Simulation summary

- monoclinic CaNi3Sb2 in C2/m, (100) surface, 7.1 Å slab: DFT (r2SCAN) mean distance to the closest neighbouring atom 2.521 Å, slab thickness between the outermost nuclei 5.897 Å, separation of the closest pair of atoms 2.359 Å
- Np in Pnma, (001) surface, 3.5 Å film: DFT (r2SCAN) mean distance to the closest neighbouring atom 2.366 Å, slab thickness between the outermost nuclei 2.963 Å, separation of the closest pair of atoms 2.326 Å
- hexagonal Be3N2 in P6_3/mmc, (10-10) surface, 9.8 Å slab: hybrid DFT (HSE06) mean distance to the closest neighbouring atom 1.654 Å, slab thickness between the outermost nuclei 8.909 Å, separation of the closest pair of atoms 1.530 Å
- monoclinic Sb2SSeTe in C2/m, two-dimensional (2D) nanosheet, 3L: r2SCAN+D3(BJ) mean distance to the closest neighbouring atom 2.825 Å, vertical height h between the lowest and highest atoms 26.71 Å, average layer-to-layer distance 9.854 Å